First-principles data

Formula; Space group; Theory; Mean atomic volume [A^3/atom]
Zr2In2Pb5C; R-3m; r2SCAN meta-GGA; 25